Computed values

SevenNet-l3i5 (machine-learned potential) run on (11-20) rhombohedral Al1 La2 O6 Sc1 surface [R-3], 11.2 Å film finished: specific surface energy = 0.99 J/m2
DFT (LDA) run on trigonal ordered MoS1.25Se0.75 [P3m1] finished: calculated max. energy gap near EF = 0.506 eV, calculated energy gap between occupied and unoccupied states = 0.506 eV